Within phonons alone in r2SCAN, at 300 K, the lithium yttrium copper phosphide LiYCu2P2 (P-3m1) is found to have an electron MFP at 300 K from r²SCAN of 26.4 nm.

Ba2AgS2I2 (I4/mmm) was studied in phonons alone in r2SCAN, at 300 K, where its electron MFP at 300 K from r²SCAN equals 14.3 nm.

Th3CoBe2Al3 intermetallic (P-62m) was studied in phonons alone in r2SCAN, at 300 K, where its electron MFP at 300 K from r²SCAN equals 2.5 nm.

Within phonons alone in r2SCAN, at 300 K, La3P2I (P-3m1) is found to have an electron MFP at 300 K from r²SCAN of 7.2 nm.